[r2SCAN+rVV10] rhombohedral GeSb2Te4 (GST-124) (R3m): stiffness matrix element C11 = 73.3 GPa, stiffness matrix element C12 = 22.9 GPa, stiffness matrix element C13 = 16.7 GPa, stiffness matrix element C33 = 41.0 GPa, stiffness matrix element C44 = 13.5 GPa, stiffness matrix element C14 = -3.2 GPa